TPSS run on AlB2-type TiB2 [P6/mmm], N substituting for B, 1 in 16 (remark: doubtful: it includes the strain energy of another functional's geometry) finished: substitution energy = 3.0 eV
DFT (PBEsol) run on La4Si2Sb [#122], Ga dopant on a Si site (GaSi), 1 in 8 finished: substitution energy = 0.5 eV
r2SCAN+D3(BJ) run on KCaCl3 [Cmcm], Na substituting for Ca, 1 in 6 (remark: doubtful: it includes the strain energy of another functional's geometry) finished: substitution energy = 5.2 eV
PET-OMat-S (machine-learned potential) run on Mg3N2 [#206], Mn dopant on a Mg site (MnMg), 1 in 24 finished: substitution energy = 1.5 eV
rev-vdW-DF2 run on Ta6CoSn2 [#157], Pb dopant on a Sn site (PbSn), 1 in 6 (remark: doubtful: it includes the strain energy of another functional's geometry) finished: substitution energy = 1.2 eV
hybrid DFT (HSE06) run on Sr2HfAlO6 [Fm-3m], Ca substituting for Sr, 1 in 8 finished: substitution energy = 0.4 eV
rVV10 run on α-PbO [P4/nmm], Cd substituting for Pb, 1 in 16 finished: substitution energy = 0.9 eV
r2SCAN+D3(BJ)-ATM run on omega-phase Ti, Ge on a lattice site (GeTi) (14-fold site), 1 in 36 finished: substitution energy = -1.1 eV
hybrid DFT (HSE06) run on YCo3O6 [C2/m], Mn substituting for Co (site 1 of 2), 1 in 9 (remark: doubtful: it includes the strain energy of another functional's geometry) finished: substitution energy = -0.7 eV
hybrid DFT (HSE06) run on Sc2Hf2Ir3 [#166], Ag dopant on an Ir site (AgIr) (11-fold site), 1 in 21 finished: substitution energy = 2.8 eV
DFT (r2SCAN) run on Ca3As2P [#189], Sc dopant on a Ca site (ScCa) (site 2 of 2), 1 in 18 finished: substitution energy = 0.1 eV
DFT (PBEsol) run on orthorhombic Ba2SiO4, Sc dopant on a Ba site (ScBa) (20-fold site), 1 in 8 finished: substitution energy = 2.1 eV
DFT (r2SCAN) run on PdSi3P4 [#121], Ge dopant on a Si site (GeSi) (site 2 of 2), 1 in 12 finished: substitution energy = 0.3 eV
PET-MAD-S 1.6 (machine-learned potential) run on Heusler TiCu2Al, Ta dopant on a Cu site (TaCu), 1 in 16 finished: substitution energy = 1.3 eV
GAM run on NbRhSi [#62], Co dopant on a Rh site (CoRh), 1 in 8 (remark: doubtful: it includes the strain energy of another functional's geometry) finished: substitution energy = 0.7 eV
DFT (r2SCAN) run on TiMoSTe3 [#156], Ta dopant on a Ti site (TaTi), 1 in 4 (remark: doubtful: it includes the strain energy of another functional's geometry) finished: substitution energy = 1.0 eV